First-principles data

clean Ir(111), C atom (in a molecule with no bond to the surface; bonded to 3 H and C; one of 4 alike) of intact adsorbed SiH3(NiPr2), coverage 0.98 per nm² | RPBE ΔSCF on r2SCAN+rVV10 geometries (remark: not checked against measurements; at best metastable, as a reacted form is lower) | core-level C 1s binding-energy shift (relative to C bonded to 3 H and C in gaseous SiH3(NiPr2), after adding the adsorbate-free surface's work function): -1.33 eV
(101)-oriented α-cristobalite SiO<sub>2</sub> with a single-silanol surface concentration of 4.9 × 10¹⁴ cm⁻², C atom (in a molecule with no bond to the surface; bonded to 3 H and C; one of 3 alike) of intact adsorbed Sb(OEt)3, coverage 0.61 per nm² | PBEsol ΔSCF on r2SCAN+rVV10 geometries (remark: not checked against measurements; less sure, as electrons probably drifted into a level that the hole pulls down) | core-level C 1s binding-energy shift (relative to C bonded to 3 H and C in gaseous Sb(OEt)3): 0.05 eV
bare TiN(100), C atom (in C9H21O3Ti; bonded to H, O and 2 C; one of 3 alike) of the adsorbed product of the step Ti(OiPr)4 → Ti(OiPr)3* + OiPr*, coverage 0.86 per nm² | r2SCAN ΔSCF on r2SCAN+rVV10 geometries (remark: not checked against measurements; not fully relaxed in its magnetic state; the product may have lower forms; the hole is probably overscreened in this small cell) | core-level C 1s binding-energy shift (relative to C bonded to H, O and 2 C in gaseous Ti(OiPr)4, after adding the adsorbate-free surface's work function): -1.28 eV | final-state (screening) part of the C 1s shift (relative to C bonded to H, O and 2 C in gaseous Ti(OiPr)4, after adding the adsorbate-free surface's work function): -1.89 eV
hydroxylated α-Al<sub>2</sub>O<sub>3</sub>(0001) termination with 15.3 μ-OH/nm², C atom (bonded to H, O and 2 C; one of 3 alike) of intact adsorbed Al(OiPr)3, coverage 0.73 per nm² | HSE06 ΔSCF on r2SCAN+rVV10 geometries (remark: not checked against measurements) | core-level C 1s binding-energy shift (relative to C bonded to H, O and 2 C in gaseous Al(OiPr)3): -1.08 eV